First-principles data

[Boltzmann equation in r²SCAN] KZnAs (potassium zinc arsenide) [P-6m2], temperature: 300, grain: 50: direction-averaged lattice contribution to the thermal conductivity at 300 K from Boltzmann transport theory at the r2SCAN level = 4.04 W/(m K), minimum principal component of κph(300 K) from the BTE at the r²SCAN level = 1.49 W/(m K), κL,max/κL,min at 300 K (r2SCAN, BTE) = 3.58, ⟨Γ/ω⟩ (phonon BTE, r2SCAN, 300 K) = 2.0 %, coherence fraction κC/(κP + κC) at 300 K from r2SCAN BTE calculations = 1 %, r2SCAN lattice thermal conductivity at 300 K for a grain size of 50 nm = 2.5 W/(m K)